loss of one H atom from adsorbed CH$_3$CH$_2$OH to the Ru(0001) surface, leaving CH$_3$CH$_2$O* and H*, at a CO precoverage of 9.8 per nm², slab area 1.02 × 10⁻¹⁴ cm² per cell by harmonic transition-state theory on RPBE//rev-vdW-DF2 (remark: the barrier may be too high, as the path starts above the reactants' lowest state; the reactant is unbound in this method, so this means little) → log10 of the rate constant of the forward reaction in s⁻¹ at 200 °C 2.0, log10 of the rate constant of the forward reaction in s⁻¹ at 300 °C 3.9, log10 of the rate constant of the forward reaction in s⁻¹ at 400 °C 5.3
reaction (CH3)2NNH2* → N(CH3)2* + NH2* on Mo(110) precovered with 1.1 PhMe per nm², slab area 1.75 × 10⁻¹⁴ cm² per cell by harmonic transition-state theory on rev-vdW-DF2 (remark: this method missed its lab check on clean surfaces' barriers; may be too fast, as any rise to the separated fragments isn't counted) → log10 of the rate constant of the forward reaction in s⁻¹ at 200 °C 10.8, log10 of the rate constant of the forward reaction in s⁻¹ at 300 °C 11.3, log10 of the rate constant of the forward reaction in s⁻¹ at 400 °C 11.6